First-principles data

According to RPBE on rescaled r2SCAN geometries, interstitial P in NbSi2 in P6222 (under 1 bar of P2, if no compound forms) (remark: not checked against measurements) has a log₁₀ solubility of P (P/host atomic ratio) at 100 °C of -37.9, a log₁₀ solubility of P (P/host atomic ratio) at 400 °C of -23.4 and a log₁₀ solubility of P (P/host atomic ratio) at 800 °C of -16.6. According to RPBE on rescaled r2SCAN geometries, P in an interstitial position in Mo3Si in #223 (P_PH3 = P_H2 = 1 bar, solid solution only, compounds not considered) (remark: not checked against measurements) has a log₁₀ solubility of P (P/host atomic ratio) at 100 °C of -67.6, a log₁₀ solubility of P (P/host atomic ratio) at 400 °C of -36.9 and a log₁₀ solubility of P (P/host atomic ratio) at 800 °C of -22.5.